DFT results

| Compound | Space group | System | Method | Remark | Result |
|---|---|---|---|---|---|
| Ba$_4$Sn$_3$O$_{10}$ | I4/mmm | Ga$_{\mathrm{Sn}}$ (site 1 of 2), 1 out of 6 | HSE06 | - | calculated widest band gap in the vicinity of the Fermi level 2.900 eV; calculated occupied-unoccupied gap 0.000 eV; cell spin magnetic moment 1 Bohr magnetons; highest spin magnetic moment among all atomic sites 0.138 Bohr magnetons |
| VCrMnGe | F-43m | (110) surface, 4.1 Å film | PBEsol | doubtful | E$_{surf}$ 2.31 J m⁻² |
| (110)-oriented GaAlGe surface | F$\bar{4}$3m | 6.6 Å thick film | mBEEF | doubtful: it includes the strain energy of another functional's geometry | E$_{surf}$ 0.71 J m⁻² |
| Mg$_2$NiAl$_3$ | P6$_3$/mmc | - | revTPSS | - | DOS within ~0.4 eV of E$_F$ 0.327 states/eV per atom |
| Pt9Cu2In | P4/mmm | neutral Pt vacancy (site 1 of 4), 24-atom cell | r2SCAN | - | average outward displacement of the defect's nearest neighbors -0.020 Å; maximum atomic displacement in the host lattice 0.031 Å |
| (11$\bar{2}$0)-oriented ScInSe$_2$ surface | R$\bar{3}$m | 9.6 Å thick film | MS2 | - | conduction band minimum below the vacuum level 3.50 eV |
| Sc$_6$Zn$_2$CS | C2/m | - | HSE06 | - | DOS within ~0.4 eV of E$_F$ 0.604 states/eV per atom; polycrystalline shear modulus in the Voigt-Reuss-Hill approximation 48.22 GPa; isotropic Young's modulus in the Voigt–Reuss–Hill (VRH) scheme 120.3 GPa; maximum zone-centre phonon frequency ω$_{max}$ of the modelled cell 486.8 cm-1; Poisson's ratio (Voigt–Reuss–Hill average) 0.247; polycrystalline longitudinal sound velocity 6.114 km/s |
| Cu2CdSnTe4 | I-42m | I substituting for Te, 1 in 16 | HSE06 | doubtful: it includes the strain energy of another functional's geometry | substitution energy E$_{sub}$ 0.58 eV |